With r2SCAN+rVV10 with the gap of HSE06, with independent particles, we obtain for In2GaAs3 (I-4m2) an optical constant k of the film at 193 nm of 2.65 and a 193 nm refractive index (RI) of the film of 1.54.

Calculations on manganese monouranate (Imma, #74) with HSE06, on the structure from r2SCAN+U yield a high-frequency dielectric constant ε<sub>∞</sub> of 5.08.

With r²SCAN, we obtain for the (131) surface of Ta3AlC (Cmcm) a surface energy per unit area of 2.75 J/m^2.

Calculations on MgHfCl<sub>6</sub> (P-31c, #163) with Boltzmann equation in r2SCAN+U+rVV10 yield a wave-like tunneling fraction of the lattice thermal conductivity at room temperature from the Boltzmann transport equation with r2SCAN+U of 6.78 %, a lowest directional κ<sub>L</sub> at room temperature (r2SCAN+U, phonon BTE) of 0.69 W/mK, a r2SCAN+U+vdW anisotropy of κ<sub>lat</sub> at room temperature (max/min over directions) of 3.53, a mean relative phonon linewidth at room temperature (dispersion-corrected r2SCAN+U) of 3.0 % and a directionally averaged κ<sub>L</sub> at room temperature (BTE, r2SCAN+U) of 1.87 W/mK.

Calculations on MgAlO(BO<sub>3</sub>) (Pnma, #62) with GW (G0W0 from r2SCAN) yield a calculated band gap E<sub>g</sub> of 8.05 eV.

Calculations on LiCa<sub>4</sub>In<sub>3</sub> (R-3m, #166) with r²SCAN yield a room-temperature resistivity of 38.8 micro-ohm cm.

Calculations on Tb<sub>2</sub>Ni<sub>3</sub>Si<sub>5</sub> (Ibam, #72) with r²SCAN yield a G of 86 GPa and a Young's modulus of 215 GPa.

With r²SCAN, we obtain for Zn<sub>2</sub>TaN<sub>3</sub> (Cmc2<sub>1</sub>, #36) an enthalpy of formation of -0.69 eV per atom.

With r²SCAN, we obtain for the (101) surface of Zr4Ga5 (I4/mmm) a workfunction of 4.00 eV.

With HSE06, we obtain for La<sub>3</sub>CuGeSe<sub>7</sub> (P6<sub>3</sub>, #173) a calculated band gap E<sub>g</sub> of 2.15 eV. In experiments on it, the band gap is 2.0 eV (hexagonal, approximate value).

With r²SCAN, we obtain for an AgPtO<sub>2</sub>(10-2) slab (P2/m, #10) a surface energy per unit area of 1.08 J/m^2.

With r²SCAN, we obtain for a MgZr<sub>8</sub>(100) slab (I4/mmm, #139) a surface energy per unit area of 1.61 J/m^2.

With DD-RSH-CAM with spin-orbit coupling, we obtain for BaCu2O2 (I41/amd) a calculated E<sub>g</sub>^dir − E<sub>g</sub> (DD-RSH-CAM) of 0.00 eV.

Calculations on TaVO<sub>4</sub> (I4<sub>1</sub>md, #109) with r2SCAN+U yield a crystal density of 7.38 g/cm³ and an energy relative to competing phases of -46 meV atom⁻¹.

With r2SCAN+rVV10, we obtain for a NiAs-type scandium monotelluride(10-11) slab (P6<sub>3</sub>/mmc, #194) a workfunction of 2.66 eV.

Calculations on the (011) surface of LaGaTe2 (P21/m) with r2SCAN+rVV10 yield a surface energy per unit area of 0.56 J/m^2.

With r2SCAN+rVV10, we obtain for CdZn4Se4S (R3m) a V/N of 22.9 A^3/atom.

With r²SCAN, we obtain for a Zr<sub>3</sub>GeC(001) slab (Cmcm, #63) a surface energy per unit area of 2.14 J/m^2.

With HSE06+D3, we obtain for Cu2ZnIn2S5 (C222) a calculated smallest direct gap of 1.62 eV, a crystal density of 4.75 g/cm³ and an energy relative to competing phases of 2 meV atom⁻¹.

With HSE06, we obtain for NiTi<sub>2</sub>O<sub>5</sub> (Cmcm, #63) a frequency of the highest optical mode at Γ calculated with the HSE06 hybrid functional, neglecting LO–TO splitting of 805 cm-1, an absolute Raman efficiency of the dominant line above 50 cm⁻¹ at the HSE06 level of 627.9 10⁻⁹ per cm and steradian, a total Raman scattering efficiency above 50 cm⁻¹ (HSE06, LO modes excluded) of 2880.1 10⁻⁹ per cm and steradian and a HSE06 area fraction of the strongest peak in the Raman spectrum of 22 %.

Calculations on Sb8Se3S9 (P-1) with r2SCAN with independent particles and HSE06's gap, at long wavelengths yield a Δn(ω→0) in the IPA of 0.509 and an independent-particle refractive index in the long-wavelength limit of 3.71.

Calculations on a Cu<sub>2</sub>ZnSiSe<sub>2</sub>S<sub>2</sub>(101) slab (P1, #1) with r²SCAN yield a surface energy per unit area of 0.49 J/m^2.

With r2SCAN+rVV10, we obtain for LaMg<sub>2</sub>Bi<sub>2</sub> (P-3m1, #164) a magnetic moment of 0.00 μB per atom.

Calculations on orthorhombic lithium gallium disulfide (gap: G0W0, wavelength: 589, thickness: 500) with r2SCAN with independent particles and G0W0's gap yield a polarization anisotropy of the absorption onset of 0.18 eV, an optical absorption coefficient α at 589 nm of 0.00 per μm, a photovoltaic efficiency limit for an absorber thickness of 500 nm of 0.0 %, an independent-particle electronic dielectric constant of 4.33 and an Abbe number (ν<sub>d</sub>) of 26.9.

Calculations on RbAlTi3O8 (Cm) with HSE06 yield a calculated band gap E<sub>g</sub> of 4.26 eV.

Calculations on Y<sub>5</sub>Zr<sub>3</sub>N<sub>8</sub> (R-3m, #166) with r²SCAN yield a ρ(300 K) for 8 nm × 8 nm wire (r2SCAN, SOC-corrected where applicable) of 34.0 micro-ohm cm, a τ<sub>Drude</sub> (300 K, r2SCAN, SOC-corrected where applicable) of 10.5 fs, a phonon-limited resistivity at 77 K from the Ziman formula (r2SCAN, including any spin-orbit correction) of 0.88 micro-ohm cm, an unscreened plasma frequency (r2SCAN, spin-orbit corrected where applicable) of 5.56 eV, a phonon-limited TCR at room temperature (r2SCAN, including any SOC correction) of 0.469 % per K and a ratio of worst-direction to best-direction resistivity in r2SCAN, after any SOC correction of 1.02.

Calculations on K3Ca2BiO6 (C2/m) with r²SCAN yield an enthalpy of formation of -2.08 eV per atom.

With r²SCAN, we obtain for the (110) surface of Be2GeSiP4 (I-4) a surface energy per unit area of 1.17 J/m^2.

With Boltzmann equation in r2SCAN, we obtain for strontium monoaluminate (P2<sub>1</sub>/c, #14) a coherence fraction κ<sub>C</sub>/(κ<sub>P</sub> + κ<sub>C</sub>) at room temperature from r2SCAN BTE calculations of 27.17 % and a mean phonon Γ/ω (r2SCAN, 300 K) of 2.0 %.

With r²SCAN, we obtain for B2 OsAl a magnetic moment of 0.00 μB per atom.

With rev-vdW-DF2, we obtain for SbTeS<sub>4</sub> (P2/m, #10) a crystal density of 4.35 g/cm³, an energy relative to competing phases of 81 meV atom⁻¹ and a DOS(E<sub>F</sub>) of 0.48 per eV per atom.

With r²SCAN, we obtain for Y<sub>4</sub>PtCd (F-43m, #216) a current spin polarization P (majority minus minority) of 0.00 %, an ω<sub>p</sub>,min over all directions of 1.51 eV, a largest principal plasma frequency of 1.51 eV, a resistivity–mean free path product of 40.6 10⁻¹⁶ Ω m², a product of bulk resistivity and mean free path along the most favourable axis of 40.6 10⁻¹⁶ Ω m² and a resistivity times electron mean free path along the axis where the product is largest of 40.6 10⁻¹⁶ Ω m².